Computed values

Within RPBE-D3//r2SCAN+rVV10, GaMe2Cl adsorbed on α-cristobalite SiO2(101) with 4.9 single silanols per nm² (coverage 0.61 per nm², intact) (remark: the same calculation in r2SCAN+rVV10 missed its lab check; counts from the monomer, though the vapour can be largely dimers) is found to have an energy of adsorption, negative when adsorption is favorable of -0.85 eV. atomic H adsorbed on bare Si(111), with adatoms and rest atoms (2×2) (adsorbate density 0.65 nm^-2) was studied in RPBE-D3//r2SCAN+rVV10 (remark: the same calculation in r2SCAN+rVV10 missed its lab check; the gap nearly closes, so it's sensitive to the cell and method), where its energy of adsorption, negative when adsorption is favorable equals -3.00 eV and its adsorption energy with respect to 1/2 H$_2$(g) equals -0.72 eV.